DFT results

crystal, space group, functional, result
MgAgAu4Zn2, "R-3m, no. 166", r2SCAN, Ag 4d PDOS at EF (states/eV/Ag atom) 0.056; Au 5d PDOS at EF (states/eV/Au atom) 0.055; Zn 3d PDOS at EF (states/eV/Zn atom) 0.005
Pd6PtGe, "Cmmm, no. 65", r2SCAN, Pd 4d PDOS at EF (states/eV/Pd atom) 0.75; Pt 5d PDOS at EF (states/eV/Pt atom) 1.58; Ge 4s PDOS at EF (states/eV/Ge atom) 0.14; Ge 4p PDOS at EF (states/eV/Ge atom) 0.22
Mg6IrCu5, Cmmm, r2SCAN, Ir 5d PDOS at EF (states/eV/Ir atom) 0.59; Cu 3d PDOS at EF (states/eV/Cu atom) 0.070
Pd2PtSn4, "C2/m, no. 12", r2SCAN, Pd 4d PDOS at EF (states/eV/Pd atom) 0.20; Pt 5d PDOS at EF (states/eV/Pt atom) 0.20; Sn 5s PDOS at EF (states/eV/Sn atom) 0.077; Sn 5p PDOS at EF (states/eV/Sn atom) 0.38